First-principles data

According to r²SCAN+rVV10, tricarbonyl(2,3-dimethylbutadiene)ruthenium adsorbed on hydroxylated hexagonal La2O3(0001), with 10.0 OH per nm² (1.20 nm² cell) (remark: the slab has a lower form; the surface has many forms, and lower ones may exist) has a shortest distance from the molecule's H to the surface's La of 2.98 Å and a net Bader charge of the adsorbed molecule of -0.03 e.